Simulation summary

| Formula | Symmetry | Functional | Lowest zone-center optical phonon frequency (negative if imaginary) [1/cm] |
|---|---|---|---|
| tetragonal InCr$_2$LiF$_8$ | I422 | MACE-MPA-0 (machine-learned potential) | -71.22 |
| tetragonal Al$_2$PtIr | P4/mmm | GGA-PBE | 54.67 |